## Ti2NbCu12 [I4/m]
HSE06 results
remark: doubtful: it includes the strain energy of another functional's geometry
excess enthalpy over a mechanical mixture of I4/m NbCu₄ and I4/m TiCu₄: 8.017 meV per atom